{"compound": "SnP", "space_group": "No. 164", "system": "(11-20) slab, 4.2 Å slab", "method": "GGA-PBE", "remark": "doubtful: the gap is so narrow that the bands may be crossed or inverted", "computed VBM–CBM gap [eV]": 0.02}
{"compound": "TiHfN", "space_group": "No. 31", "system": "(100) slab, 4.7 Å slab", "method": "GGA-PBE", "electronic density of states near the Fermi level (within about 0.2 eV) [states/eV per atom]": 1.020}
{"compound": "AlB2-type MgB2", "space_group": "No. 191", "system": "substitutional aluminum impurity at the boron site (AlB), 1/16 substitution", "method": "LDA", "cell length a [angstrom]": 3.104, "c [angstrom]": 3.552, "⟨d⟩ from the doped site to its 3 NNs [angstrom]": 2.035, "atomic volume change ΔΩ/Ω0 [%]": 7.098}
{"compound": "AlAgSSe", "space_group": "No. 9", "system": "(010) slab, 12.2 Å slab", "method": "GGA-PBEsol", "ionization potential (IP) [eV]": 5.81}
{"compound": "Si5Ge3", "space_group": "No. 215", "method": "GGA-PBEsol", "remark": "doubtful", "mixing enthalpy (reference states: Ge and Si, both in space group Fd-3m) [meV per atom]": 20.11}
{"compound": "SiC", "space_group": "No. 187", "system": "2D slab, 1L", "method": "rev-vdW-DF2", "conduction band minimum below the vacuum level [eV]": 2.66, "expt.": "SiC (4H, P63mc): electron affinity = 3.8 eV (approximate value)"}
{"compound": "cubic SbNa3", "method": "HSE06@PBE", "computed Eg^dir [eV]": 1.105, "expt.": "SbNa3 (hexagonal, P63/mmc): band gap = 1.1 eV (n-type photocathode)"}
{"compound": "Rb2ClI", "space_group": "P4/mmm", "system": "(110) surface, 11.7 Å film", "method": "GGA-PBEsol", "computed Eg^dir [eV]": 3.696}